First-principles data

According to DFT (r2SCAN), Ru2CrSi (space group Fm-3m) has a closest Ru–Cr contact distance of 2.55 angstrom and a closest Ru–Si contact distance of 2.55 angstrom.
According to DFT (r2SCAN), Rh5Pd (space group No. 65) has a shortest Rh–Rh distance of 2.64 angstrom and a closest Rh–Pd contact distance of 2.70 angstrom.